DFT results

compound, case, method, remark, "relative energy of substitutional Mo, referenced to the most stable Mo state there [eV]", energy of the Mo_Ru–v_Ru pair above the most favourable Mo configuration there [eV]
Mo diffusion along the coincidence interface of Ru(0001) with O-terminated α-quartz SiO2(0001), "matched at 13:4 surface cells, rotated by 13.9°, SiO2 strained by -0.9% and -0.9%", r²SCAN, this method missed its lab check; an idealized interface, 0.00, 0.54